[r²SCAN] amorphous InGaZnO4 of low density (5.53 g/cm³), Ga atom (bonded to 4 O; 3.50 Å from the defect) at an O vacancy holding one H (charge -1; as H on metal; the missing O was bonded to 1 Ga and 2 Zn; nearest metals Zn at 1.8 Å, Zn at 2.5 Å, Ga at 2.7 Å, Zn at 3.4 Å and Ga at 3.8 Å) (remark: such values missed their lab check; a learned potential made the glass; metals trap two of the electrons, and in HSE06 such forms are almost never as stable as charge +1): gallium-71 quadrupolar coupling C_Q = -12.5 MHz, EFG asymmetry parameter η = 0.35